Calculated properties

Within PBE0, of the electrons alone, at long wavelengths, Ba4 Hf3 O10 in #139 is found to have a birefringence of 0.007 and a refractive index of 1.995.
Rb2SnO3 in Cmcm was studied in HSEsol, of the electrons alone, at long wavelengths, where its birefringence equals 0.075 and its refractive index equals 1.722.
Within r2SCAN, of the electrons alone, at long wavelengths, ordered Mg0.4Zn0.6Se0.2S0.8 in #36 is found to have a birefringence of 0.050 and a refractive index of 2.195.
Within r2SCANh, of the electrons alone, at long wavelengths, Al2 In1 P3 in #44 is found to have a birefringence of 0.019 and a refractive index of 2.771.
Within HSE06, of the electrons alone, at long wavelengths, Al1 O6 Sc3 in #148 is found to have a birefringence of 0.015 and a refractive index of 1.934.
Within HSE06, on the structure from r2SCAN+rVV10, of the electrons alone, at long wavelengths, Mg4MnTe5 in I-4 is found to have a birefringence of 0.000 and a refractive index of 2.270.
Within r2SCAN, of the electrons alone, at long wavelengths, BaAg2SiS4 in I-42m is found to have a birefringence of 0.189 and a refractive index of 2.397.
Within r2SCAN, of the electrons alone, at long wavelengths, Ca2 N2 Zn1 in #139 is found to have a birefringence of 0.401 and a refractive index of 2.395.
Ca3Al2Si3O12 garnet was studied in r2SCAN, of the electrons alone, at long wavelengths, where its birefringence equals 0.000 and its refractive index equals 1.747. As measured, it has a refractive index of 1.734 (grossular, at 589 nm, approximate).
Within HSE06, on the structure from r2SCAN+U, of the electrons alone, at long wavelengths, Li4Fe2Si3O10 in C2/c is found to have a birefringence of 0.021 and a refractive index of 1.667.
Within r2SCANh, of the electrons alone, at long wavelengths, barium zinc oxide in #152 is found to have a birefringence of 0.010 and a refractive index of 1.918.
Within r2SCANh, of the electrons alone, at long wavelengths, C3A in #4 is found to have a birefringence of 0.023 and a refractive index of 1.694. When Ca3Al2O6 (cubic, Pa-3) is measured, the refractive index is 1.71 (at 589 nm, light microscopy).
LuMoO4 in C2/c was studied in HSE06, on the structure from r2SCAN+U, of the electrons alone, at long wavelengths, where its birefringence equals 0.172 and its refractive index equals 2.187.
Within r2SCAN, of the electrons alone, at long wavelengths, Al2 Mg1 N4 Si1 in #121 is found to have a birefringence of 0.036 and a refractive index of 2.054.
Ga1 Lu1 O4 Zn1 in #160 was studied in r2SCANh, of the electrons alone, at long wavelengths, where its birefringence equals 0.017 and its refractive index equals 1.931.
ordered Mg0.25Zn0.75O in #8 was studied in B3LYP, of the electrons alone, at long wavelengths, where its birefringence equals 0.015 and its refractive index equals 1.867.